Compound, Space group, Method, Result
IrNiBiO6, #102, r2SCAN+U, mean on-site interatomic force constant (IFC) for Bi 342 N/m; mean on-site interatomic force constant (IFC) for Ni 195 N/m; mean on-site interatomic force constant (IFC) for Ir 684 N/m; mean on-site interatomic force constant (IFC) for O 215 N/m
MgAl2Te2Se2, P1, r2SCAN+rVV10, mean on-site interatomic force constant (IFC) for Mg 86 N/m; mean on-site interatomic force constant (IFC) for Al 155 N/m; mean on-site interatomic force constant (IFC) for Te 115 N/m; mean on-site interatomic force constant (IFC) for Se 123 N/m
In2Se5, #9, r2SCAN+rVV10, mean on-site interatomic force constant (IFC) for In 131 N/m; mean on-site interatomic force constant (IFC) for Se 109 N/m
Ag2O3, #43, DFT-r2SCAN, mean on-site interatomic force constant (IFC) for Ag 356 N/m; mean on-site interatomic force constant (IFC) for O 198 N/m
VFeSe2, #115, r2SCAN+rVV10, mean on-site interatomic force constant (IFC) for Fe 136 N/m; mean on-site interatomic force constant (IFC) for V 192 N/m; mean on-site interatomic force constant (IFC) for Se 136 N/m
Cu2CdSiSeS3, Cm, DFT-r2SCAN, mean on-site interatomic force constant (IFC) for Cu 59 N/m; mean on-site interatomic force constant (IFC) for Cd 89 N/m; mean on-site interatomic force constant (IFC) for Si 263 N/m; mean on-site interatomic force constant (IFC) for Se 152 N/m; mean on-site interatomic force constant (IFC) for S 163 N/m
ZnSiAsP, Cc, DFT-r2SCAN, mean on-site interatomic force constant (IFC) for Zn 114 N/m; mean on-site interatomic force constant (IFC) for Si 229 N/m; mean on-site interatomic force constant (IFC) for As 191 N/m; mean on-site interatomic force constant (IFC) for P 205 N/m
CaYAuTe3, P21/m, r2SCAN+rVV10, mean on-site interatomic force constant (IFC) for Ca 52 N/m; mean on-site interatomic force constant (IFC) for Y 105 N/m; mean on-site interatomic force constant (IFC) for Au 42 N/m; mean on-site interatomic force constant (IFC) for Te 87 N/m
ZnAl2SiO6, C2/c, DFT-r2SCAN, mean on-site interatomic force constant (IFC) for Zn 189 N/m; mean on-site interatomic force constant (IFC) for Al 470 N/m; mean on-site interatomic force constant (IFC) for Si 779 N/m; mean on-site interatomic force constant (IFC) for O 341 N/m
Ru3LaBa4O12, #12, DFT-r2SCAN, mean on-site interatomic force constant (IFC) for Ba 73 N/m; mean on-site interatomic force constant (IFC) for La 220 N/m; mean on-site interatomic force constant (IFC) for Ru 545 N/m; mean on-site interatomic force constant (IFC) for O 158 N/m
Mo2CrSe2S4, #160, r2SCAN+rVV10, mean on-site interatomic force constant (IFC) for Cr 234 N/m; mean on-site interatomic force constant (IFC) for Mo 404 N/m; mean on-site interatomic force constant (IFC) for Se 149 N/m; mean on-site interatomic force constant (IFC) for S 204 N/m
Mo2AcCsO8, #164, DFT-r2SCAN, mean on-site interatomic force constant (IFC) for Cs 24 N/m; mean on-site interatomic force constant (IFC) for Ac 179 N/m; mean on-site interatomic force constant (IFC) for Mo 992 N/m; mean on-site interatomic force constant (IFC) for O 244 N/m
Ba2Se3S, #1, r2SCAN+rVV10, mean on-site interatomic force constant (IFC) for Ba 71 N/m; mean on-site interatomic force constant (IFC) for Se 91 N/m; mean on-site interatomic force constant (IFC) for S 89 N/m
monoclinic Gd2O3, C2/m, DFT-r2SCAN, mean on-site interatomic force constant (IFC) for Gd 231 N/m; mean on-site interatomic force constant (IFC) for O 148 N/m
BaFe2P2O8, #1, r2SCAN+U, mean on-site interatomic force constant (IFC) for Ba 68 N/m; mean on-site interatomic force constant (IFC) for Fe 158 N/m; mean on-site interatomic force constant (IFC) for P 983 N/m; mean on-site interatomic force constant (IFC) for O 320 N/m
Ag2GeS3, #36, DFT-r2SCAN, mean on-site interatomic force constant (IFC) for Ag 43 N/m; mean on-site interatomic force constant (IFC) for Ge 230 N/m; mean on-site interatomic force constant (IFC) for S 134 N/m
CrAlS3, #36, r2SCAN+rVV10, mean on-site interatomic force constant (IFC) for Al 217 N/m; mean on-site interatomic force constant (IFC) for Cr 184 N/m; mean on-site interatomic force constant (IFC) for S 162 N/m
IrGaYO6, #163, DFT-r2SCAN, mean on-site interatomic force constant (IFC) for Y 157 N/m; mean on-site interatomic force constant (IFC) for Ga 253 N/m; mean on-site interatomic force constant (IFC) for Ir 770 N/m; mean on-site interatomic force constant (IFC) for O 220 N/m
Bi2FeCrO6, R3, r2SCAN+U, mean on-site interatomic force constant (IFC) for Bi 170 N/m; mean on-site interatomic force constant (IFC) for Fe 225 N/m; mean on-site interatomic force constant (IFC) for Cr 330 N/m; mean on-site interatomic force constant (IFC) for O 162 N/m
Ni5Sc9Ge8, #71, DFT-r2SCAN, mean on-site interatomic force constant (IFC) for Sc 108 N/m; mean on-site interatomic force constant (IFC) for Ni 117 N/m; mean on-site interatomic force constant (IFC) for Ge 155 N/m
ZnLa3O, #74, r2SCAN+rVV10, mean on-site interatomic force constant (IFC) for La 89 N/m; mean on-site interatomic force constant (IFC) for Zn 41 N/m; mean on-site interatomic force constant (IFC) for O 98 N/m
MnSc2Se2S2, Cm, DFT-r2SCAN, mean on-site interatomic force constant (IFC) for Mn 63 N/m; mean on-site interatomic force constant (IFC) for Sc 130 N/m; mean on-site interatomic force constant (IFC) for Se 111 N/m; mean on-site interatomic force constant (IFC) for S 108 N/m
NaBiCu2F8, I422, DFT-r2SCAN, mean on-site interatomic force constant (IFC) for Na 44 N/m; mean on-site interatomic force constant (IFC) for Bi 208 N/m; mean on-site interatomic force constant (IFC) for Cu 255 N/m; mean on-site interatomic force constant (IFC) for F 104 N/m
AuCd-type IrMo, -, DFT-r2SCAN, mean on-site interatomic force constant (IFC) for Mo 210 N/m; mean on-site interatomic force constant (IFC) for Ir 251 N/m